## •C≡Si3 defect near the interface of SiO₂ on polar-face 4H-SiC in model 2, 0.8 Å into the 4H-SiC from interface 2, the C face, (000-1), of 4H-SiC against SiO2, total charge 0, reaction: C• + H2 → C-H + H
r2SCAN+rVV10 results
remark: one path at one site in one model; the same calculation in HSE06 missed its lab check
transition-state energy, ETS, with the bare neutral dangling bond and H₂ in the gas phase as the energy zero: 0.79 eV
energy of the final state with respect to the neutral dangling bond plus free H₂: 0.66 eV
ΔE(∞), reactants and products each at infinite separation: 0.25 eV